Q: What does PBEsol on r2SCAN+rVV10 geometries give for perovskite SrZrO₃ with 6 Sr replaced by Ca in a supercell of 8 formula units (one quasi-random cell, stress-free, space group P21/m, pseudocubic axes a ≤ b ≤ c) (remark: not checked against measurements)?
A: The avg. Zr Born effective charge (BEC, aa component) is 5.80 e, the mean Born effective charge Z*_bb of Zr is 5.82 e, the site-averaged BEC of Zr along c is 5.90 e, the avg. O Born effective charge (BEC, aa component) is -2.72 e, the mean Born effective charge Z*_bb of O is -2.76 e and the site-averaged BEC of O along c is -2.79 e.